Calculations on V(P)× in ordered Ga0.75Al0.25P (I-42m) (P-rich) with DFT (r2SCAN) yield an E_f of 4.16 eV.